Ag4F2Se (P21/m) by MS-B86bl (remark: doubtful: it includes the strain energy of another functional's geometry) -> formation energy -0.44 eV/atom